{"compound": "Si2P2O", "space_group": "Cmc21", "system": "(010) surface, 6.4 Å film", "method": "PBE0@PBE", "electron affinity [eV]": 3.62}